DFT results

Formula	Space group	System	Theory	Remark	Result
amorphous Al$_2$O$_3$ with 7.2 OH/nm²	-	reaction O-H* + Mo(NMe2)4 → O-Mo(NMe2)3* + HNMe2 (Mo(NMe2)4 = tetrakis(dimethylamido)molybdenum), 1.11 nm² supercell, gas pressure 10 Pa	transition-state theory on ωB97M-V//r2SCAN+rVV10	r2SCAN+rVV10 missed its lab check on sticking probabilities; a lower path may exist; a lower, reacted state exists; a structure isn't fully relaxed; one patch of a glass that a learned potential made; the slab has a lower form	Arrhenius activation energy referenced to the adsorbed state at 250 °C 0.34 eV; log10(k/s⁻¹) from the adsorbed state at 250 °C 9.4; base-10 logarithm of the reverse rate coefficient in s⁻¹ at 250 °C 10.2; log10 of the reaction probability per impingement at T = 250 °C 0.0
cubic rhodium aluminide (RhAl)	#221	(111)-oriented surface, topmost Al atom on the Al-terminated side of a relaxed 15.5 Å thick (1×1) slab, other side Rh-terminated, cleaved between planes 0.86 Å apart	r2SCAN meta-GGA	-	vertical shift from the bulk lattice site (positive towards the vacuum) -0.10 Å; lateral displacement relative to the bulk-terminated position 0.00 Å; q$_{Bader}$ 1.43 e; d$_{min}$(Al-Rh) 2.551 Å